Computed values

Formula, Space group, Case, Theory, Remark, Result
B atom inserted into amorphous Ru₈₀P₂₀, -, "starting positions at the largest voids, after relaxation, mean over sites", RPBE on r²SCAN geometries, not checked against measurements; a learned potential made the glass; some hops end in hardly any well, solution energy at the easiest hop's saddle (against bulk B) 0.44 eV
"SiO₂(101) (α-cristobalite, single SiOH: 4.9 nm⁻²)", -, "C atom (in C5H12CuNO; bonded to 3 H and N; 2.8 Å above the adsorbate-free surface's top heavy atom) of the adsorbed product of the step O-H* + Cu(dmap)2 → O-Cu(dmap)* + Hdmap (dmap = 1-dimethylamino-2-propoxo), areal coverage of 0.61 per square nanometer", r²SCAN on r²SCAN+rVV10 geometries, the product may have lower forms, "Bader charge of C (ground state) 0.29 e; Bader charge of C (with the core hole, counting its charge) -0.79 e; adsorbate's gain of Bader electrons with the core hole (which overstates the charge transfer) 0.11"
SiO₂ on Si₀.₇₅Ge₀.₂₅(001) pseudomorphic to Si, -, "Si atom (bonded to 1 H at 1.66 Å, 3 Si at 2.32 to 2.33 Å and 1 Ge at 2.57 Å; bonded to the added H; 8.0 Å into the Si0.75Ge0.25 from the other interface) at interstitial H (charge -1; 8.9 Å into the Si0.75Ge0.25 from the interface) in a stack", HSE, one small model of the interface; the alloy is an ordered stand-in, intrinsic-atomic-orbital (IAO) charge of Si (ground state) 0.10 e
gaseous WCl5(py), -, name: pentachloro(pyridine)tungsten, binary-encounter-Bethe (BEB) theory on Hartree-Fock orbitals with an ωB97M-V threshold, not checked against measurements; its ionization threshold is unsure, total electron-impact ionization cross section at 10 eV 0.158 Å²; total electron-impact ionization cross section at 12 eV 0.563 Å²; total electron-impact ionization cross section at 15 eV 3.53 Å²; total electron-impact ionization cross section at 20 eV 10.3 Å²; total electron-impact ionization cross section at 30 eV 20.1 Å²; total electron-impact ionization cross section at 50 eV 28.4 Å²
elemental silicon (Si), -, "defect pair of an Au substitutional and vanadium in an interstitial position, charge 0, spin 1, about C3v symmetry, nucleus: Au with 4 Si at 2.34 to 2.44 Å and 1 V at 2.58 Å, part of the defect, 2.58 Å from the atom with the most spin", r²SCAN on HSE06 geometries, transition-metal guests' couplings missed their lab check, isotropic ¹⁹⁷Au hyperfine coupling a -13.9 MHz; axial ¹⁹⁷Au hyperfine coupling b (A∥ = a + 2b) -1.05 MHz
AlF(N(CH₃)₂)2(ads) on Al-terminated ZrAl₃(110) in the D0₂₃ structure, -, -, rev-vdW-DF2, -, zero-point energy change on adsorption 0.03 eV; net Bader charge on the adsorbate -1.27 e; work function change on adsorption (one adsorbate per 1.47 nm²) -0.70 eV; highest harmonic wavenumber of the adsorbate 3031 cm-1
simulation model 2 of a non-crystalline SiO₂ layer over non-crystalline InGaZnO₄, -, Zn atom (bonded to 4 O at 1.84 to 2.14 Å; 3.5 Å from the defect's centre; 1.6 Å into the amorphous InGaZnO4 from the interface) at an O vacancy with added H (charge +1; 0.1 Å into the amorphous SiO2 from the interface) in a stack, HSE, one small model of the interface; includes a wider rearrangement of the stack, intrinsic-atomic-orbital (IAO) charge of Zn (ground state) 1.53 e
WSi2, I4/mmm, "Sc migration by the vacancy mechanism, on W's site, paired with a vacancy of W", r²SCAN, not checked against measurements; may not be converged with the cell's size, solute-vacancy binding energy (positive if they attract) 0.15 eV
hydroxylated α-Al₂O₃(0001) termination with 15.3 μ-OH/nm², -, "Cr atom (in C5CrO5; bonded to 5 C, and to O of the surface) of the adsorbed product of the step Cr(CO)6 → Cr(CO)5* + CO, areal coverage of 0.73 per square nanometer", r²SCAN+rVV10, the product may have lower forms, shortest bond length Cr-C 1.82 Å; longest bond length Cr-C 1.90 Å; bond length Cr-O (to the surface) 2.30 Å; height above the adsorbate-free surface's top heavy atom 2.5 Å
amorphous In-Zn oxide (In:Zn = 2:1), -, "O atom (neighbours Zn at 1.89 Å (which has 4 O), In at 2.12 Å (5 O), Zn at 2.13 Å (5 O), In at 2.32 Å (6 O)), defect-free, quenched sample 7", r²SCAN, not checked against measurements; a learned potential made the glass, initial-state O 1s binding-energy shift (relative to its element's mean in the defect-free film) 0.36 eV
a single Rh adatom at a close-packed step of Ni(100), -, -, r²SCAN+rVV10, -, energy at the step's foot relative to the terrace -0.375 eV
cleavage of the Si–Si bond in the Si cluster model SiH₂(SiH₃)-SiH₃ by aqueous HF₂⁻, -, "no further explicit waters, etchant at 1 mol/L, an alternative to the lowest path found, direct path with no adduct", ωB97M-V/SMD//B3LYP-D4, this method missed its lab check; with so few waters the barrier may be far off, Gibbs energy barrier at 25 °C (largest rise from the reactants or any minimum reached first) 73.8 kJ/mol
reaction AlH3(N(CH3)3)* → AlH3* + N(CH3)3* on Al/Ir-terminated IrAl(110) precovered with 2.9 PF3 per nm², -, surface cell area 1.02 nm², RPBE//rev-vdW-DF2, "only an estimate, as no saddle converged", "energy of the transition state relative to the gas-phase reactant -1.06 eV; energy of the transition state less that on the clean surface, both relative to the gas 0.98 eV"
Ga in place of one N atom 4.3 Å below the TiN(100) surface, -, -, r²SCAN+rVV10 on rescaled rev-vdW-DF2 geometries, the same calculation in rev-vdW-DF2 missed its lab check on pure metals, "substitution energy (Ga taken from gaseous GaH3 minus 3/2 H2, N returned to gaseous NH3 minus 3/2 H2) 5.36 eV"
clean Ag(111) single-crystal surface, -, "ordered monolayer of the alkyne C14H26 (R-C≡CH → RCC* + ½ H2, R = dodecyl), 3.97 molecules per square nanometre, with 2 in the computational cell", rev-vdW-DF2, this kind of calculation missed its lab check; such tilts were far too large, mean tilt of the tails from the surface normal 47 degrees
"Sr-doped InGaZnO₄ (R3m, 11.1% of Zn sites substituted, 1.4×10²¹ cm⁻³)", -, "Ga/Zn layer-ordered crystal, periodic neutral dopants, pristine r2SCAN cell, no SOC", LAK on r²SCAN geometries, not checked against measurements, "band velocity relative to the undoped band's (corrected for the array's band folding, conduction band, at the level that one electron per dopant would reach) 0.99; spectral weight kept by the unfolded band (conduction band, at the level that one electron per dopant would reach) 95 %; share of the band on Sr (conduction band, at the level that one electron per dopant would reach) 0.4 %; share of the band on the replaced atom before doping (conduction band, at the level that one electron per dopant would reach) 0.9 %"